Crystal; Symmetry; Case; Method; Remark; Result
trigonal GaAlSb2; #156; -; HSE06@PBE; -; computed energy gap 0.93 eV
orthorhombic ZnIn2Se4; #39; -; SCAN; doubtful; directionally averaged hole effective mass (harmonic mean) 0.300 m_0
GaBNSb; Pmm2; at 1.5 GPa; rev-vdW-DF2; -; DOS near EF (about ±0.2 eV) 0.229 states/eV per atom
orthorhombic CrAsO4; #63; -; HSEsol; not the ground state; magnetic moment per atom 0.50 μB/atom
monoclinic Ti6CN5; #10; -; PET-MAD-S 1.6 (machine-learned potential); -; E_form -1.86 eV per atom
monoclinic Pb2ZnO3; #12; -; PBEsol+D3(BJ); doubtful; directionally averaged hole effective mass (harmonic mean) 1.087 m_0
orthorhombic WMo; #65; -2% isotropic strain within the (010) plane; EAM (force field); without LO-TO splitting; maximum zone-center phonon frequency (no LO-TO splitting) 289 cm^-1
orthorhombic TiNb; #65; -; DFT (PBE); -; "lattice parameter a 3.268 Å; lattice parameter b 4.629 Å; c 4.640 Å; volumetric mass density 6.660 g cm⁻³; average distance from each atom to its closest neighbor 2.833 Å"